First-principles data

Task: estimate the vdW-DF3-opt1 result for CdCaTe2 (space group P4/mmm).
Answer: average volume per atom 29.4 Å^3/atom